We ran DFT-HSE06 on cubic PtIn₂ in Fm3̄m, No. 225 (+2.4% biaxial strain in the (111) plane) and found that its lowest optical phonon frequency at Γ (imaginary shown as negative) is 121.4 cm-1.